Computed values

| compound | symmetry | case | expt. | theory | remark | formation energy per atom [eV atom⁻¹] |
|---|---|---|---|---|---|---|
| SnSi<sub>2</sub>CGe<sub>2</sub> | No. 8 | - | - | PET-OMAD-S (machine-learned potential) | - | 0.3 |
| MgCd<sub>2</sub>In<sub>2</sub>SiO<sub>8</sub> | No. 8 | - | - | SevenNet-0 (machine-learned potential) | - | -1.8 |
| RhCuAl<sub>4</sub> | No. 97 | - | - | DFT-PBE | doubtful: it includes the strain energy of another functional's geometry | -0.4 |
| In<sub>3</sub>GaSe<sub>2</sub>TeS | No. 157 | - | - | PBE+D3 | doubtful: it includes the strain energy of another functional's geometry | -0.5 |
| Ti<sub>2</sub>N<sub>2</sub>S | No. 36 | - | - | DFT-r2SCAN | doubtful: it includes the strain energy of another functional's geometry | -1.5 |
| thallous oxide | No. 166 | freestanding sheet, 1 layer | - | PBE+D4 | doubtful: it includes the strain energy of another functional's geometry | -0.5 |
| EuPb<sub>3</sub>Te<sub>4</sub> | No. 221 | - | - | SevenNet-0 (machine-learned potential) | - | -0.8 |
| BaFe<sub>2</sub>S<sub>3</sub> | No. 63 | - | - | SevenNet-l3i5 (machine-learned potential) | - | -1.0 |
| SiH | No. 164 | freestanding sheet, 1 layer | - | r²SCAN+D3(BJ) | - | 0.1 |
| Mg4SnGeSi2N8 | P1 | - | - | WC | doubtful: it includes the strain energy of another functional's geometry | -0.9 |
| InGa<sub>2</sub>Al<sub>2</sub>Sb<sub>5</sub> | No. 8 | - | - | AM05 | doubtful: it includes the strain energy of another functional's geometry | -0.1 |
| Ge2SeTe | P21/m | - | - | r²SCAN+rVV10 | doubtful: it includes the strain energy of another functional's geometry | -0.1 |
| YPtGa<sub>3</sub> | No. 119 | - | - | DFT-PBE | doubtful: it includes the strain energy of another functional's geometry | -0.7 |
| GaAlS<sub>3</sub> | No. 8 | - | - | PET-OMAD-S (machine-learned potential) | - | -0.8 |
| Ba<sub>3</sub>Cd<sub>2</sub>Sb<sub>4</sub> | No. 12 | - | - | PET-OMat-S (machine-learned potential) | - | -0.8 |
| Zn<sub>4</sub>CdSSe<sub>2</sub>Te<sub>2</sub> | No. 8 | - | - | PET-OMat-S (machine-learned potential) | - | -0.6 |
| Mg<sub>3</sub>ZnS<sub>2</sub>Se<sub>2</sub> | No. 42 | - | - | PET-OMat-S+D3(BJ) (machine-learned potential) | - | -1.2 |
| 2H-aluminium phosphide | - | - | AlP (F-43m): formation enthalpy -166.5 kJ/mol (single crystal, 298 K) | PBE+rVV10L | doubtful: it includes the strain energy of another functional's geometry | -0.6 |
| IrWO<sub>5</sub> | No. 38 | - | - | DFT-PBE | - | -1.4 |
| Cu5Zn2 | R-3m | - | - | DFT-r2SCAN | doubtful: it includes the strain energy of another functional's geometry | 0.0 |
| GeBi<sub>2</sub>Te<sub>4</sub> | No. 166 | - | formation enthalpy -114 kJ/mol | r²SCAN+rVV10 | doubtful: it includes the strain energy of another functional's geometry | -0.2 |
| CsKGeF6 | P3m1 | - | - | DFT-PBEsol | - | -2.8 |
| Zr2CN | R-3m | - | - | DFT-PBE | doubtful: it includes the strain energy of another functional's geometry | -1.5 |
| Si3Ge3N8 | Cc | - | - | MACE-MPA-0+D3(BJ) (machine-learned potential) | - | -0.7 |